Simulation summary

Calculations on NaYSiS4 (space group P21) with r2SCAN yield an RMS atomic displacement (Si, a axis, 298 K) of 0.091 Å, a root mean square displacement (RMSD) of Si along the crystallographic b axis at 298 K of 0.104 Å, a Si c-axis RMS displacement at 298 K of 0.109 Å, an RMS atomic displacement (S, a axis, 298 K) of 0.105 Å, a root mean square displacement (RMSD) of S along the crystallographic b axis at 298 K of 0.126 Å and a S c-axis RMS displacement at 298 K of 0.116 Å. Calculations on grandidierite MgAl3SiO6(BO3) with r2SCAN yield an RMS atomic displacement (O, a axis, 298 K) of 0.078 Å, a root mean square displacement (RMSD) of O along the crystallographic b axis at 298 K of 0.067 Å and an O c-axis RMS displacement at 298 K of 0.070 Å. With r2SCAN, we obtain for CaFe2O4-type calcium gallate an RMS atomic displacement (Ca, a axis, 298 K) of 0.068 Å, a root mean square displacement (RMSD) of Ca along the crystallographic b axis at 298 K of 0.062 Å, a Ca c-axis RMS displacement at 298 K of 0.072 Å, an RMS atomic displacement (Ga, a axis, 298 K) of 0.062 Å, a root mean square displacement (RMSD) of Ga along the crystallographic b axis at 298 K of 0.058 Å and a Ga c-axis RMS displacement at 298 K of 0.058 Å. Calculations on Sr2LaBiO6 (space group P21/c) with r2SCAN yield an RMS atomic displacement (Bi, a axis, 298 K) of 0.061 Å, a root mean square displacement (RMSD) of Bi along the crystallographic b axis at 298 K of 0.059 Å, a Bi c-axis RMS displacement at 298 K of 0.061 Å, an RMS atomic displacement (O, a axis, 298 K) of 0.102 Å, a root mean square displacement (RMSD) of O along the crystallographic b axis at 298 K of 0.102 Å and an O c-axis RMS displacement at 298 K of 0.107 Å. With r2SCAN, we obtain for LuY15O24 (space group C2) an RMS atomic displacement (Lu, a axis, 298 K) of 0.060 Å, a root mean square displacement (RMSD) of Lu along the crystallographic b axis at 298 K of 0.061 Å, a Lu c-axis RMS displacement at 298 K of 0.061 Å, an RMS atomic displacement (Y, a axis, 298 K) of 0.063 Å, a root mean square displacement (RMSD) of Y along the crystallographic b axis at 298 K of 0.063 Å and an Y c-axis RMS displacement at 298 K of 0.063 Å. Calculations on YCrTeO6 (space group P-31c) with r2SCAN+U yield an Y c-axis RMS displacement at 298 K of 0.060 Å, a square root of the mean-square displacement (MSD) of Y along an axis normal to c at 298 K of 0.070 Å, a Cr c-axis RMS displacement at 298 K of 0.067 Å, a square root of the mean-square displacement (MSD) of Cr along an axis normal to c at 298 K of 0.054 Å, a Te c-axis RMS displacement at 298 K of 0.059 Å and a square root of the mean-square displacement (MSD) of Te along an axis normal to c at 298 K of 0.051 Å. Calculations on ordered Sn0.5Ge0.5O2 (space group Cmmm) with r2SCAN yield an RMS atomic displacement (O, a axis, 298 K) of 0.069 Å, a root mean square displacement (RMSD) of O along the crystallographic b axis at 298 K of 0.077 Å and an O c-axis RMS displacement at 298 K of 0.060 Å. With r2SCAN+rVV10, we obtain for CsGd2Ag3Te5 (space group Cmcm) an RMS atomic displacement (Gd, a axis, 298 K) of 0.106 Å, a root mean square displacement (RMSD) of Gd along the crystallographic b axis at 298 K of 0.117 Å, a Gd c-axis RMS displacement at 298 K of 0.104 Å, an RMS atomic displacement (Te, a axis, 298 K) of 0.112 Å, a root mean square displacement (RMSD) of Te along the crystallographic b axis at 298 K of 0.112 Å and a Te c-axis RMS displacement at 298 K of 0.109 Å. With r2SCAN, we obtain for Li2BaSiS4 (space group I-42m) a S c-axis RMS displacement at 298 K of 0.113 Å and a square root of the mean-square displacement (MSD) of S along an axis normal to c at 298 K of 0.103 Å. Calculations on Sr2SnIrO6 (space group P21/c) with r2SCAN yield an RMS atomic displacement (Ir, a axis, 298 K) of 0.052 Å, a root mean square displacement (RMSD) of Ir along the crystallographic b axis at 298 K of 0.051 Å, an Ir c-axis RMS displacement at 298 K of 0.051 Å, an RMS atomic displacement (O, a axis, 298 K) of 0.085 Å, a root mean square displacement (RMSD) of O along the crystallographic b axis at 298 K of 0.091 Å and an O c-axis RMS displacement at 298 K of 0.088 Å. Calculations on Cs3Y2Br9 (space group R-3c) with r2SCAN+rVV10 yield a Cs c-axis RMS displacement at 298 K of 0.190 Å, a square root of the mean-square displacement (MSD) of Cs along an axis normal to c at 298 K of 0.183 Å, an Y c-axis RMS displacement at 298 K of 0.146 Å, a square root of the mean-square displacement (MSD) of Y along an axis normal to c at 298 K of 0.132 Å, a Br c-axis RMS displacement at 298 K of 0.177 Å and a square root of the mean-square displacement (MSD) of Br along an axis normal to c at 298 K of 0.171 Å. With r2SCAN, we obtain for BaIn2(P2O7)2 (space group C2/c) an RMS atomic displacement (P, a axis, 298 K) of 0.071 Å, a root mean square displacement (RMSD) of P along the crystallographic b axis at 298 K of 0.079 Å, a P c-axis RMS displacement at 298 K of 0.078 Å, an RMS atomic displacement (O, a axis, 298 K) of 0.102 Å, a root mean square displacement (RMSD) of O along the crystallographic b axis at 298 K of 0.102 Å and an O c-axis RMS displacement at 298 K of 0.108 Å. With r2SCAN, we obtain for Cr2VS4 (space group C2/m) an RMS atomic displacement (S, a axis, 298 K) of 0.077 Å, a root mean square displacement (RMSD) of S along the crystallographic b axis at 298 K of 0.073 Å and a S c-axis RMS displacement at 298 K of 0.074 Å. With r2SCAN, we obtain for InMo3Se3 (space group P63/m) an In c-axis RMS displacement at 298 K of 0.240 Å, a square root of the mean-square displacement (MSD) of In along an axis normal to c at 298 K of 0.242 Å, a Mo c-axis RMS displacement at 298 K of 0.063 Å, a square root of the mean-square displacement (MSD) of Mo along an axis normal to c at 298 K of 0.090 Å, a Se c-axis RMS displacement at 298 K of 0.091 Å and a square root of the mean-square displacement (MSD) of Se along an axis normal to c at 298 K of 0.112 Å. With r2SCAN+rVV10, we obtain for ordered Mg0.5Cd0.5Se0.5S0.5 (space group P3m1) a Mg c-axis RMS displacement at 298 K of 0.129 Å, a square root of the mean-square displacement (MSD) of Mg along an axis normal to c at 298 K of 0.119 Å, a Cd c-axis RMS displacement at 298 K of 0.135 Å, a square root of the mean-square displacement (MSD) of Cd along an axis normal to c at 298 K of 0.143 Å, a Se c-axis RMS displacement at 298 K of 0.119 Å and a square root of the mean-square displacement (MSD) of Se along an axis normal to c at 298 K of 0.129 Å. Calculations on Li2B3O4F3 (space group P212121) with r2SCAN yield an RMS atomic displacement (O, a axis, 298 K) of 0.161 Å, a root mean square displacement (RMSD) of O along the crystallographic b axis at 298 K of 0.087 Å, an O c-axis RMS displacement at 298 K of 0.098 Å, an RMS atomic displacement (F, a axis, 298 K) of 0.138 Å, a root mean square displacement (RMSD) of F along the crystallographic b axis at 298 K of 0.164 Å and a F c-axis RMS displacement at 298 K of 0.144 Å.